compound, symmetry, theory, remark, enthalpy of formation [eV atom⁻¹], experiment
YScSi2O7, C2/m, revTPSS, doubtful: it includes the strain energy of another functional's geometry, -3.2, -
Au₃Pd₂Cu₂Al₂, P3m1, DFT (PBEsol), -, -0.4, -
titanium orthosilicate, Cmmm, r2SCAN meta-GGA, doubtful: it includes the strain energy of another functional's geometry, -3.0, -
cubic hafnium(IV) oxide, Fm3̄m, DFT (PBE), -, -3.5, "HfO2 (monoclinic, P21/c): formation enthalpy -1144.7 kJ/mol (298 K)"
CsCu₂Br₃, Cmcm, SevenNet-0+D3(BJ) (machine-learned potential), doubtful: it relaxed to a cell whose proportions differ from the given one's by over 8%, -0.9, -
LaScO3, P3m1, LAK, doubtful: it includes the strain energy of another functional's geometry, -3.7, -
MnFeCo₆, P4/mmm, PET-OMat-S (machine-learned potential), -, 0.0, -
ordered Mg₀.₅Zn₀.₅O, P3m1, DFT (PBEsol), -, -2.1, -
DyNiAl4, Cmcm, DFT (PBE), -, -0.6, -
TaSbSe₅, Cmcm, SevenNet-0 (machine-learned potential), -, -0.1, -
Cd₂Zn₂S₃Se, P3m1, DFT (PBE), -, -0.7, -
NiAuIn, P3m1, SevenNet-0 (machine-learned potential), -, -0.1, -